pristine β-Ga₂O₃(010), F atom (bonded to 2 Ga of the surface; one of 3 alike) of reacted NF3 (split into NO (with O from the slab, with no bond to the surface) and 3 × F (on Ga)), adsorption density 0.73 nm⁻²; PBEsol ΔSCF on r²SCAN+rVV10 geometries (remark: not checked against measurements; the surface is metastable, as it has a lower form; other products may be lower); F 1s binding energy shift relative to F bonded to N in gas-phase NF₃ -3.73 eV
step CH₃OH* + F* → CH₃O* + HF* on Rh(111) with a preadsorbed F coverage of 9.9 nm⁻², supercell area of 1.01 nm²; harmonic transition-state theory on rev-vdW-DF2 (remark: this method missed its lab check on clean surfaces' barriers); log10(k_f/s⁻¹) at 200 °C, per site at unit coverages 6.1; log10(k_f/s⁻¹) at 300 °C, per site at unit coverages 7.4; log10(k_f/s⁻¹) at 400 °C, per site at unit coverages 8.4
amorphous multicomponent oxide with In, Ga and Zn cations in a mole ratio of 4:1:1, O atom (bonded to 3 In; 3.47 Å from the defect) at interstitial H (charge +1; as a hydroxyl; nearest metals Zn at 2.5 Å, In at 2.6 Å, In at 2.6 Å, In at 3.3 Å and Zn at 3.4 Å); LAK on r²SCAN geometries (remark: such values missed their lab check; a learned potential made the glass); ¹⁷O quadrupolar coupling constant C_Q 4.88 MHz
Si₃N₄(0001) (β phase, OH: 6.0 nm⁻², NH: 6.0 nm⁻²), Cl atom (bonded to Al; accepting an H bond from N, accepting 2 H bonds from O) of intact adsorbed AlMe2Cl, adsorption density 0.67 nm⁻²; HSE06 ΔSCF on r²SCAN+rVV10 geometries (remark: its lab check passed, but had no case like this; the surface is metastable, as it has a lower form; a bond of the surface opens); Cl 2p3/2 core ionization energy (relative to the vacuum level of the surface with no adsorbate, calibrated using one experimental peak) 203.77 eV
reaction Ta((CH3)3CN)(N(CH3)2)2(NH2)* → Ta((CH3)3CN)(HN(CH3)2)(N(CH3)2)(NH)* on N-terminated ε-TaN(10-11); harmonic transition-state theory on rev-vdW-DF2 (remark: this method missed its lab check on barriers; the barrier may be far too high, as the path may not begin at the reactant's lowest pose); log10 of the forward rate constant in s⁻¹ at 200 °C 1.7; log10 of the forward rate constant in s⁻¹ at 300 °C 3.7; log10 of the forward rate constant in s⁻¹ at 400 °C 5.1
thermally activated (plasma-free) ALD of Al₃Ti on Al₃Ti(110) with Al termination, half-cycles in the order Ti(CH₃)Cl₃, Al(CH₃)₃, doses: 10 Pa for 2 s then 100 Pa for 10 s, with 5 s purges; a mean-field microkinetic model on RPBE//rev-vdW-DF2 (worse than guessing on published processes) (remark: this model missed its lab check; growth from the precursor alone may be false; the model has no sink for the precursor's carbon, so any that stays limits growth; saturation is unsure, as dense layers rebuild the surface; no growth of Al3Ti, with solid TiC favoured; that may be false, as this functional puts deposition too far uphill; the precursor alone deposits more if its residues can form a compound); net GPC (Al, 200 °C) 0.044 atoms/nm²
extra Co atom in ordinary-density amorphous SiO₂ built by bond switching, q = 0 e, averaged over the simulation cells; r²SCAN+rVV10 on r²SCAN geometries (remark: not checked against measurements; the glass is a bond-switching model; an electronic state is unsure); barrier to diffuse 10 Å from its lowest-energy site 1.29 eV
N(ads) on Pt(111); rev-vdW-DF2 (remark: this method missed its lab check); formation energy (reference species: NH₃(g), H₂(g)) 1.00 eV
bcc W, diffusion of the Nb_W-V_W complex, path: the lowest for long-range travel; GGA-PBEsol; E_mig 1.70 eV
second intermediate (INT2) in Si-N bond cleavage by HF₂⁻(aq) in silicon nitride represented by the cluster SiF₃-NHSiH₃, 1 further explicit water, etchant at 1 mol/L, associative path; at this point: adduct; B3LYP-D4/C-PCM; distance between the central Si and the leaving N 2.000 Å; new Si–O bond length 1.770 Å; bond angle between the newly attached and departing groups 89 °
zircon (ZrSiO₄), La-on-Zr substitution, each chemical potential set to the energy per atom of the pure element; HSE (remark: a lower state may be missing; a hybrid suits this metal reservoir poorly; not checked against measurements); defect formation energy at mid-gap 1.66 eV; lowest-formation-energy charge state at midgap -1 e; formation energy in the +1 charge state with the Fermi level at the valence band maximum 3.94 eV; formation energy in the -1 charge state with the Fermi level at the valence band maximum 4.89 eV
Ir(111) with no preadsorbed species, band of the C-C stretch of CH bonded to two C and Ir (mixed with the bend of CH bonded to two C and Ir; skeletal bend at Ir bonded to two C and 9 Ir; the lower in wavenumber of 2 such; one mode per cell) at the reacting site before the step C5H5* + H* → CpH (earlier: CpH dissociates at a bond to H), 1.0 nm² surface cell; r²SCAN+rVV10 (remark: such values missed their lab check in r2SCAN+rVV10); harmonic vibrational wavenumber ν̃ 984 1/cm; ω_harm (D in place of H) 947 1/cm
CH₃NCH adsorbate on Al/Cu-terminated θ-phase CuAl₂(101); optB88-vdW//rev-vdW-DF2 (remark: the same calculation in rev-vdW-DF2 missed its lab check); energy of formation from CH₄(g), NH₃(g) and H₂(g) 1.98 eV
a-Hf₂Si₂O₅N₂, reaction Si-O + H2 → Si-H + H-O of one molecule with one Si-O bond, at the TS for a typical Si–O bond with length 1.63 Å and Si–O–Si angle 132°, attacked Si having 1 O and 3 N neighbors, leaving O having 2 Si; r²SCAN+rVV10 (remark: a learned potential made the glass; the highest of 2 saddles; the attacked bond doesn't fully break; a higher saddle may lie on the way; the search may have missed a lower form); distance between the attacked Si and the leaving O 1.84 Å; distance from the molecule-derived attacking H to the attacked Si site 1.53 Å; distance of the transferred hydrogen from the incoming molecule's attacking hydrogen 2.36 Å; interatomic distance between the departing O and the migrating H 0.98 Å
BN (F-43m), Mn on B's site, charge 0, spin 2, about D2d symmetry, nucleus: N with 3 B at 1.50 to 1.54 Å and 1 Mn at 1.81 Å, 1.81 Å from the atom with the most spin, mean of 4 alike; r²SCAN on HSE06 geometries (remark: the ground state is unsure); ¹⁴N NQCC -1.63 MHz; N↑ − N↓ in the atom's Voronoi cell 0.069 electrons
the gas-phase addition WO2Cl2 + H2S → WO(OH)(SH)Cl2; PW6B95-D3(BJ)//ωB97X-D3(BJ) (remark: not checked against measurements); Δ‡H at 298 K (singlet PES, referenced to separated reactants) 62.9 kJ mol⁻¹
α-cristobalite SiO₂(101) with a surface NH₂ density of 4.9 nm⁻², etch step (*O)Si(OH)3 + H2O(g) → *OH + Si(OH)4(g) (H2O breaking the last Si-O back bond; once the site has reacted with 2 H2O), cell area 1.63 nm²; transition-state theory on RPBE//r²SCAN+rVV10 (remark: r2SCAN+rVV10 missed its lab check on barriers; a lower path may exist; the surface is metastable, as it has a lower form); log10 of the reaction rate per free site in s⁻¹ from the gas phase at 1 Torr and 25 °C -24.9; log10 of the reaction rate per free site in s⁻¹ from the gas phase at 1 Torr and 250 °C -13.9; log10 of the reaction rate per free site in s⁻¹ from the gas phase at 1 Torr and 600 °C -7.9
overlayer of C₂H₅ on Al-terminated Ni₂Al₃(101̄1), supercell area of 1.21 nm²; rev-vdW-DF2 (remark: not checked against measurements); ΔE_f per adsorbate at 0.8 nm^-2 vs. CH₄(g) and H₂(g), mean 0.47 eV; ΔE_f per adsorbate at 2.5 nm^-2 vs. CH₄(g) and H₂(g), mean 0.52 eV; ΔE_f per adsorbate at 3.3 nm^-2 vs. CH₄(g) and H₂(g), mean 0.52 eV; ΔE_f per adsorbate at 4.1 nm^-2 vs. CH₄(g) and H₂(g), mean 0.54 eV; ΔE_f per adsorbate at 5.0 nm^-2 vs. CH₄(g) and H₂(g), mean 0.65 eV; ΔE_f per adsorbate at 5.8 nm^-2 vs. CH₄(g) and H₂(g), mean 0.75 eV
gaseous SbClBr2, name: dibromochloroantimony; binary-encounter-Bethe (BEB) theory on Hartree-Fock orbitals with an ωB97M-V threshold (remark: this method missed its lab check); peak total electron-impact ionisation cross-section 14.8 Å²
Mo(110)-(2×1) with 0.5 ML of O in threefold hollow sites, O atom (in C9H21O3Ti; bonded to C and Ti, and to Mo of the surface) of reacted Ti(OiPr)4 (split into C9H21O3Ti (on Mo and O) and C3H7O (on Mo)), adsorption density 0.55 nm⁻²; RPBE ΔSCF on r²SCAN+rVV10 geometries (remark: its lab check passed, but had no case like this; other products may be lower); binding energy of the O 1s photoemission line (zero at the Fermi level, calibrated using one measured line) 531.17 eV
tetragonal PbTiO3 (P4mm), K on Pb's site; DD-RSH-CAM (remark: a charge may not be stable; this method missed its lab check); (+1/-1) defect level above the top of the valence band 0.05 eV; (+1/-1) defect level below the bottom of the conduction band 3.81 eV
a single Al adatom at a B step (with a triangular microfacet), with Cu in every second site of its edge, of Al(111); transition-state theory on r²SCAN+rVV10 (remark: this method missed its lab check on barriers; the added element's arrangement is assumed; only a scale, as the barrier is under 3 kT); terrace hopping rate per path at 400 °C 2.1e+11 s⁻¹
*N2H4 → *NH2NH + *H on CH2CHCHCH2*-precovered Ru(0001), 2.0 CH2CHCHCH2* nm⁻², supercell area of 1.02 nm²; harmonic transition-state theory on RPBE//rev-vdW-DF2; log10 of the forward rate constant in s⁻¹ at 200 °C 7.0; log10 of the forward rate constant in s⁻¹ at 300 °C 8.1; log10 of the forward rate constant in s⁻¹ at 400 °C 8.9; log10 of the reverse reaction rate per site in s⁻¹ at unit coverages and 300 °C 2.2
monoclinic HfO2 (P21/c), N on O's site next to interstitial Cu, charge -1, spin 1/2, on the O site with 4 Hf at a mean 2.20 Å, about C1 symmetry, nucleus: O with 4 Hf at 2.11 to 2.29 Å, 2.87 Å from the atom with the most spin; r²SCAN on HSE06 geometries (remark: this charge is never the stable one); C_Q(¹⁷O) -0.47 MHz; N↑ − N↓ in the atom's Voronoi cell 0.066 electrons